First-principles data

Within r²SCAN, MgGeO3 (Cm) (+1% uniaxial strain along [100]) is found to have an electron effective mass of 0.30 m_e.
Within MACE-MPA-0 (machine-learned potential), Ti$_{4}$CuPd (P4/mmm) (remark: without LO-TO splitting) is found to have a highest-frequency Γ mode without LO–TO splitting of 241 cm⁻¹.
CdPbRb$_{2}$Cl$_{6}$ (P4/mmm) was studied in GGA-PBE, where its calculated E$_{g}$ (direct) equals 2.379 eV.
Within GGA-PBEsol, MoNbN$_{2}$ (P$\bar{3}$m1) is found to have a lattice constant a of 2.867 Å, a cell parameter along the c axis of 5.721 Å, a ρ of 8.844 g cm⁻³, an avg. NN distance r$_{NN}$ of 2.178 Å, a minimum first-shell coordination distance d$_{min}$ of Nb of 2.206 Å and a first-shell Nb bond distance (max.) of 2.206 Å.
Within MACE-MPA-0 (machine-learned potential), Pb2SSe (P4/mmm) (+1% uniaxial strain along [001]) (remark: without LO-TO splitting) is found to have a highest-frequency Γ mode without LO–TO splitting of 85 cm⁻¹.
Within revPBE+D3(BJ), SiS$_{2}$ (silicon disulfide) (P2$_{1}$/c) ((100) in-plane biaxial strain of +1.5%, no out-of-plane cell relaxation) is found to have an energy difference ΔE with respect to the unstrained lattice of 2.671 meV atom⁻¹ and an average in-plane stress (σ$_{xx}$ + σ$_{yy}$)/2 (tensile > 0) of 1.284 GPa.
In3Ga2AlN6 (P3m1) (-1.5% uniaxial strain along [11-20]) was studied in GGA-PBEsol, where its average volume per atom equals 13.1 A^3/atom.
PtGe$_{2}$ (platinum digermanide) (Cmce) (fixed NiGe$_{2}$ cell) was studied in revTPSS, where its DOS within ~0.4 eV of E$_{F}$ equals 0.284 states/eV per atom.